DFT results

RuO2 (ruthenia) (P42/mnm, #136), helium trapped by the ruthenium vacancy, He in 6-fold O coordination by PBEsol on rescaled r2SCAN geometries (remark: not checked against measurements; run without spin, though r2SCAN would give the crystal moments) => binding energy Eb between the vacancy and the He interstitial (zero-point vibrations omitted, positive if binding is favourable) 1.49 eV, Eb(He–vacancy) for interstitial He (positive = bound, incl. r²SCAN ZPE) 1.53 eV
TaN (tantalum(III) nitride) (P-62m, #189), helium trapped by the nitrogen vacancy, He coordination: 3 Ta + 1 N by r2SCAN+rVV10 on rescaled r2SCAN geometries (remark: not checked against measurements) => binding energy Eb between the vacancy and the He interstitial (zero-point vibrations omitted, positive if binding is favourable) 1.11 eV, Eb(He–vacancy) for interstitial He (positive = bound, incl. r²SCAN ZPE) 1.08 eV
W (wolfram) (Pm-3n, #223), He bound to a monovacancy, most stable of the nonequivalent W vacancy sites, He neighboring 14 W by r2SCAN+rVV10 on rescaled r2SCAN geometries (remark: not checked against measurements) => binding energy Eb between the vacancy and the He interstitial (zero-point vibrations omitted, positive if binding is favourable) 3.99 eV, Eb(He–vacancy) for interstitial He (positive = bound, incl. r²SCAN ZPE) 4.00 eV